First-principles data

Hf2ZrRu3Co3Al3 in Imm2
functional: HISS
energy of mixing from HfRuCoAl and ZrRuCoAl in the F-43m structure: 0.202 meV/atom